First-principles data

| formula | space group | system | theory | remark | result |
|---|---|---|---|---|---|
| orthorhombic HgGeSe(110) | Pmn2$_{1}$, #31 | 16.6 Å thick film | HSE06 | - | ionisation energy 4.67 eV |
| SrScCuTe3 | P21/m | (010) surface, 6.3 Å film | PBEsol | - | calculated minimum vertical band gap 0.405 eV |
| trigonal scandium platinum copper germanide (Sc$_{3}$Pt$_{3}$CuGe$_{2}$) | P31m, #157 | yttrium substituting for scandium (Y$_{Sc}$), 1 in every 9 substituted | r2SCAN | - | substitution energy E$_{sub}$ 0.03 eV |
| AgGaTe2 | I-42d | Li substituting for Ga, 1 in 8 | MS-B86bl | doubtful: it includes the strain energy of another functional's geometry | substitution energy E$_{sub}$ 0.16 eV |
| monoclinic silver cadmium gallium selenide (AgCd$_{2}$GaSe$_{4}$) | Cm, #8 | (010) face, 10.4 Å thick film | HSE03 | doubtful: it includes the strain energy of another functional's geometry | E$_{surf}$ 0.21 J m⁻² |
| hexagonal Zn$_{4}$S$_{3}$Se | P6$_{3}$mc, #186 | phosphorus substituting for selenium (P$_{Se}$), 1 in every 6 substituted | LDA | doubtful: it includes the strain energy of another functional's geometry | substitution energy E$_{sub}$ 1.70 eV |
| Cs2RbMnO4 | Imm2 | (100) surface, 15.7 Å film | GAM | - | maximum atom-resolved spin moment 1.812 μ_B |
| delta-gallium selenide | P6$_{3}$mc, #186 | aluminum substituting for gallium (Al$_{Ga}$) (site 2 of 4), 1 in every 24 substituted | r²SCAN+D3(BJ) | - | cell length a 3.754 Å; c 32.22 Å; average distance from the dopant site to its 4 nearest neighbors 2.437 Å; volumetric strain based on volume per atom 0.049 % |
| tetragonal W-Mo-Pd compound WMoPd$_{4}$ | P4/mmm, #123 | - | PET-OMat-S (machine-learned potential) | - | Hill-averaged shear modulus G$_{H}$ 82.74 GPa; aggregate Young's modulus Y (VRH) 217.2 GPa; second-order elastic constant C$_{11}$ 358.9 GPa; second-order elastic constant C$_{12}$ 78.01 GPa; second-order elastic constant C$_{13}$ 148.8 GPa; second-order elastic constant C$_{33}$ 270.8 GPa |
| Ta2Co3Si | P63/mmc | Sb substituting for Si, 1 in 6 | r²SCAN+SOC | - | electronic density of states near the Fermi level (within about 0.4 eV) 0.919 states/eV per atom |
| trigonal copper iron aluminum oxide (Cu$_{2}$FeAlO$_{4}$) | P$\bar{3}$m1, #164 | (10$\bar{1}$0) face, 9.8 Å thick film | r2SCAN | - | ionisation energy 4.96 eV |
| orthorhombic Ca-Ag-Al compound Ca$_{2}$Ag$_{4}$Al$_{5}$ | Fmmm, #69 | - | BLYP | - | electronic density of states near the Fermi level (within about 0.4 eV) 0.333 states/eV per atom |
| orthorhombic calcium cobalt copper nitride (Ca$_{2}$CoCuN$_{2}$) | Pmmm, #47 | - | HSE06 | - | calculated largest eigenvalue gap in the neighborhood of the Fermi level 1.304 eV; calculated energy of the lowest unoccupied state relative to the highest occupied state 1.304 eV; maximum atom-resolved spin moment 1.701 μ_B |
| tetragonal cesium platinum oxide (Cs$_{4}$PtO$_{4}$) | I4/m, #87 | - | PBEsol | - | electronic density of states near the Fermi level (within about 0.4 eV) 0.750 states/eV per atom |
| tetragonal magnesium titanium iridium boride (Mg$_{2}$TiIr$_{5}$B$_{2}$) | P4/mbm, #127 | copper substituting for iridium (Cu$_{Ir}$) (4-fold site), 1 in every 20 substituted | r²SCAN+SOC | - | electronic density of states near the Fermi level (within about 0.4 eV) 0.217 states/eV per atom |
| triclinic Co$_{8}$P$_{8}$Te$_{5}$Se$_{3}$ | P1, #1 | - | HSE06 | - | density 6.932 g/cm³; mean nearest-neighbor separation 2.291 Å; cell length a 5.717 Å; b 5.822 Å; c 11.47 Å; average distance d$_{avg}$ from Se to the 4 nearest atoms 2.445 Å |